When the reaction Ni(iPr-dad)2* → Ni(iPr-dad)* + iPr-dad* on Ni/Si-terminated NiSi(111) (iPr-dad: 1,4-diisopropyl-1,4-diazabutadiene) is calculated with harmonic transition-state theory on RPBE//rev-vdW-DF2 (remark: the surface itself rearranges; the path may rise further; only an estimate, as no saddle converged), the log10(k_rev/s⁻¹) at 300 °C, per site at unit coverages is -24.9.
We ran harmonic transition-state theory on rev-vdW-DF2 on the reaction Ni(CH2CHCH2)(Cp)* → Ni(CH2CHCH2)* + (Cp)* on Al/Ni-terminated NiAl(110) precovered with 12.8 Al per nm² (periodic surface cell of 0.94 square nanometres) (remark: this method missed its lab check on clean surfaces' barriers; the surface itself rearranges; DFT didn't follow the whole path) and found that its log10(k_rev/s⁻¹) at 300 °C, per site at unit coverages is -11.9.
We ran harmonic transition-state theory on RPBE//rev-vdW-DF2 on IrH(PF3)4* → IrH(PF3)3* + PF3* on Ir(111) (remark: no saddle, as the path falls straight to the products; further bonds break past the saddle) and found that its log10(k_rev/s⁻¹) at 300 °C, per site at unit coverages is -16.0 and its common logarithm of the reaction probability per molecule striking the surface from the gas at 300 °C is -19.4.
We ran harmonic transition-state theory on rev-vdW-DF2 on the reaction SiH3SiH2* → SiH3* + SiH2* on Si/Ti-terminated C54-TiSi2(131) (axes a < b < c) (remark: this method missed its lab check on barriers) and found that its log10(k_rev/s⁻¹) at 300 °C, per site at unit coverages is 6.2.
We ran harmonic transition-state theory on r2SCAN+rVV10//rev-vdW-DF2 on the elementary step Al(N(CH3)2)2* + TiF4* → Al(N(CH3)2)2F* + TiF3* over Al3Ti(110) with Al termination (remark: the same calculation in rev-vdW-DF2 missed its lab check on barriers; may include the slab's own magnetism) and found that its log10(k_rev/s⁻¹) at 300 °C, per site at unit coverages is 10.1.
When BH3* dissociation to BH2* + H* on O/Mo(110) with 10.7 O atoms/nm² (periodic surface cell of 1.12 square nanometres) is calculated with harmonic transition-state theory on optB88-vdW//rev-vdW-DF2 (remark: the same calculation in rev-vdW-DF2 missed its lab check on clean surfaces' barriers; the layer rearranges into a higher form than its reference, and a lower one may exist; the layer rearranges into a lower form than its reference; the layer has a lower arrangement that the search missed; the barrier may be far too high, as the path may not begin at the reactant's lowest pose; the barrier may be too low, as DFT didn't follow the whole path), the log10(k_rev/s⁻¹) at 300 °C, per site at unit coverages is 3.8.
We ran harmonic transition-state theory on RPBE//rev-vdW-DF2 on the reaction Ti(cyclo[CCHCHCHCH])(CH3)2(Cp)* → Ti(CH3)2(Cp)* + cyclo[CCHCHCHCH]* on N/Ti-terminated TiN(100) (remark: a lower minimum than the products' lies just after the saddle; only an estimate, as no saddle converged) and found that its log10(k_rev/s⁻¹) at 300 °C, per site at unit coverages is 9.0.
We ran harmonic transition-state theory on rev-vdW-DF2 on the reaction Co(tmeda)Cl* → CoCl* + tmeda* on Al/Co-terminated CoAl(110) (tmeda: tetramethylethylenediamine) (remark: this method missed its lab check on barriers; the program warned about an electronic state; only an estimate, as no saddle converged) and found that its log10(k_rev/s⁻¹) at 300 °C, per site at unit coverages is 8.7.
When HBr* + O* → OH* + Br* on Mo3Si (110), Si-terminated surface is calculated with harmonic transition-state theory on rev-vdW-DF2 (remark: this method missed its lab check on barriers; no saddle was found on the path), the log10(k_rev/s⁻¹) at 300 °C, per site at unit coverages is 4.6.
When the reaction Nb(CH3O)* + H* → Nb* + CH3OH* on Si-terminated NbSi2(10-12) is calculated with harmonic transition-state theory on RPBE//rev-vdW-DF2 (remark: the surface itself rearranges; a much lower path may exist), the log10(k_rev/s⁻¹) at 300 °C, per site at unit coverages is 8.6.
When bond cleavage in CH2OH* yielding HCHO* and H* on the Mo/N-terminated (001) facet of β-phase Mo2N is calculated with harmonic transition-state theory on optB88-vdW//rev-vdW-DF2 (remark: the same calculation in rev-vdW-DF2 missed its lab check on barriers), the log10(k_rev/s⁻¹) at 300 °C, per site at unit coverages is -0.2.
When the reaction AlH(acac)* → Al(acac)* + H* on Co(0001) (acac: acetylacetonate) is calculated with harmonic transition-state theory on optB88-vdW//rev-vdW-DF2 (remark: the same calculation in rev-vdW-DF2 missed its lab check on barriers), the log10(k_rev/s⁻¹) at 300 °C, per site at unit coverages is 12.3.
When the bimolecular surface reaction of WCl5 and AlH3Cl adsorbates to WHCl5 and AlH2Cl adsorbates on the (110) face of tungsten is calculated with harmonic transition-state theory on RPBE//rev-vdW-DF2 (remark: a pose with a barely broken bond is lower; the barrier may be far too high, as the path may not begin at the reactant's lowest pose; only an estimate, as no saddle converged), the log10(k_rev/s⁻¹) at 300 °C, per site at unit coverages is 2.7.
We ran harmonic transition-state theory on r2SCAN+rVV10//rev-vdW-DF2 on Ta(CH3)2(NH)Cl2* → Ta(CH3)(NH)Cl2* + CH3* on the N-terminated ε-TaN(10-11) surface (remark: the same calculation in rev-vdW-DF2 missed its lab check on barriers; a reactant or product has no intact minimum) and found that its log10(k_rev/s⁻¹) at 300 °C, per site at unit coverages is -4.7.
When the surface reaction SiI3N(C(CH3)(NCH3))(CH3)(ads) → Me-amd(ads) + SiI3(ads) on δ-Ni2Si(100) (Ni termination, b < a < c) (Me-amd: N,N'-dimethylacetamidinate) is calculated with harmonic transition-state theory on optB88-vdW//rev-vdW-DF2 (remark: the same calculation in rev-vdW-DF2 missed its lab check on barriers; the path may rise further; only an estimate, as no saddle converged; further bonds break past the saddle), the log10(k_rev/s⁻¹) at 300 °C, per site at unit coverages is -3.0 and the common logarithm of the reaction probability per molecule striking the surface from the gas at 300 °C is 0.0.
We ran harmonic transition-state theory on RPBE//rev-vdW-DF2 on the reaction SiF3N(CH3)2* → SiF2N(CH3)2* + F* on Co/Si-terminated CoSi(100) and found that its log10(k_rev/s⁻¹) at 300 °C, per site at unit coverages is -1.8 and its common logarithm of the reaction probability per molecule striking the surface from the gas at 300 °C is -16.8.
We ran harmonic transition-state theory on RPBE//rev-vdW-DF2 on SiCl3N(CH3)2* dissociation to N(CH3)2* + SiCl3* on Si-terminated WSi2(112) (tetragonal phase) (remark: only an estimate, as no saddle converged) and found that its log10(k_rev/s⁻¹) at 300 °C, per site at unit coverages is -11.7 and its common logarithm of the reaction probability per molecule striking the surface from the gas at 300 °C is -20.1.
When AlH(CH3)* dissociation to Al(CH3)* + H* on the IrAl(110) surface exposing both Al and Ir is calculated with harmonic transition-state theory on r2SCAN+rVV10//rev-vdW-DF2 (remark: the same calculation in rev-vdW-DF2 missed its lab check on barriers), the log10(k_rev/s⁻¹) at 300 °C, per site at unit coverages is 11.1.
When SiH4* dissociation to SiH3* + H* on Si/Ru(0001) with 11.8 Si atoms/nm² (periodic surface cell of 1.02 square nanometres) is calculated with harmonic transition-state theory on rev-vdW-DF2 (remark: this method missed its lab check on clean surfaces' barriers; the surface itself rearranges; the layer rearranges into a lower form than its reference; the layer has a lower arrangement that the search missed), the log10(k_rev/s⁻¹) at 300 °C, per site at unit coverages is -1.8.
We ran harmonic transition-state theory on r2SCAN+rVV10//rev-vdW-DF2 on the reaction of adsorbed Al(CH3CH(CH2)CH3)2 with adsorbed ScI3 to give adsorbed Al(CH3CH(CH2)CH3)2I and ScI2 on the Al/Sc-terminated (111) surface of Al3Sc (remark: the same calculation in rev-vdW-DF2 missed its lab check on barriers; an adsorbate has partly split; close to its periodic image, so may depend on the cell's size) and found that its log10(k_rev/s⁻¹) at 300 °C, per site at unit coverages is 7.5.
When Al(CH3)3* dissociation to Al(CH3)2* + CH3* on the Al termination of θ-CuAl2(001) at a precoverage of 21.9 Cu atoms nm⁻² (periodic surface cell of 1.46 square nanometres) is calculated with harmonic transition-state theory on optB88-vdW//rev-vdW-DF2 (remark: the same calculation in rev-vdW-DF2 missed its lab check on clean surfaces' barriers; the surface itself rearranges; the layer rearranges into a lower form than its reference; an adsorbed state may be short-lived; the layer has a lower arrangement that the search missed; the barrier may be too high, as the path starts above the reactants' lowest state; counts from the reactant's rearranged layer; the top may be too high, as its layer is in a higher form than the reactant's; the layer is metastable; the products may have a lower form, or attract), the log10(k_rev/s⁻¹) at 300 °C, per site at unit coverages is 13.1.
When the bond scission of adsorbed SiH3Cl that gives SiH2Cl* and H* on copper (111) is calculated with harmonic transition-state theory on RPBE//rev-vdW-DF2, the log10(k_rev/s⁻¹) at 300 °C, per site at unit coverages is 9.0 and the common logarithm of the reaction probability per molecule striking the surface from the gas at 300 °C is -6.9.
When the reaction NH* + O* → OH* + N* on Si-terminated CoSi2(111) precovered with 16.1 Si per nm² (periodic surface cell of 1.12 square nanometres) is calculated with harmonic transition-state theory on optB88-vdW//rev-vdW-DF2 (remark: the same calculation in rev-vdW-DF2 missed its lab check on clean surfaces' barriers; the surface itself rearranges), the log10(k_rev/s⁻¹) at 300 °C, per site at unit coverages is 5.0.
When the surface reaction SiClI3(a) → SiClI2(a) + I(a) on the Si termination of hexagonal MoSi2(10-11) is calculated with harmonic transition-state theory on RPBE//rev-vdW-DF2 (remark: the surface itself rearranges; the saddle has no imaginary mode on a rigid slab), the log10(k_rev/s⁻¹) at 300 °C, per site at unit coverages is 2.6.
We ran harmonic transition-state theory on optB88-vdW//rev-vdW-DF2 on the reaction Al(CH3)I* → AlI* + CH3* on Al-terminated Al3Ta(110) (remark: the same calculation in rev-vdW-DF2 missed its lab check on barriers; the surface itself rearranges; the saddle has no imaginary mode on a rigid slab) and found that its log10(k_rev/s⁻¹) at 300 °C, per site at unit coverages is 9.8.
When the reaction AlH(CH3)2Br* + TiBr3* → Ti(CH3)Br3* + AlH(CH3)Br* on Al-terminated γ-TiAl(110) is calculated with harmonic transition-state theory on r2SCAN+rVV10//rev-vdW-DF2 (remark: the same calculation in rev-vdW-DF2 missed its lab check on barriers; the energy of spin polarization is rev-vdW-DF2's; the path may rise further; the barrier may be far too high, as the path may not begin at the reactant's lowest pose; only an estimate, as no saddle converged; the slab's lower magnetic state isn't used), the log10(k_rev/s⁻¹) at 300 °C, per site at unit coverages is 6.2.
When H2* → 2 H* on H-precovered Rh(211) (15.0 H/nm²) (periodic surface cell of 1.07 square nanometres) is calculated with harmonic transition-state theory on r2SCAN+rVV10//rev-vdW-DF2 (remark: the same calculation in rev-vdW-DF2 missed its lab check on clean surfaces' barriers; getting through the layer probably has a higher barrier; the slab's lower magnetic state isn't used), the log10(k_rev/s⁻¹) at 300 °C, per site at unit coverages is 7.7 and the log₁₀ of the reaction probability per gas-surface collision at 300 °C, without blocking by the layer is 0.0.
We ran harmonic transition-state theory on RPBE//rev-vdW-DF2 on the reaction Rh(acac)3* → Rh(CH3C(O)CHC(CH2)O)(acac)2* + H* on Si-terminated MnP-type RhSi(011) (axes b < a < c) (acac: acetylacetonate) (remark: the barrier may be too low, as DFT didn't follow the whole path) and found that its log10(k_rev/s⁻¹) at 300 °C, per site at unit coverages is -9.5 and its common logarithm of the reaction probability per molecule striking the surface from the gas at 300 °C is -25.2.
When the reaction SiBr3I* → SiBr2I* + Br* on Si-terminated TaSi2(10-12) is calculated with harmonic transition-state theory on RPBE//rev-vdW-DF2, the log10(k_rev/s⁻¹) at 300 °C, per site at unit coverages is -1.2 and the common logarithm of the reaction probability per molecule striking the surface from the gas at 300 °C is -12.5.